Computed values

PET-OMat-S (machine-learned potential) gives a 2D sheet of GaInSe2 an average two-dimensional elastic modulus E_2D of 47.83 N/m.
MACE-MPA-0 (machine-learned potential) gives a 2D sheet of molybdenum ditelluride (MoTe2) an average two-dimensional elastic modulus E_2D of 82.38 N/m.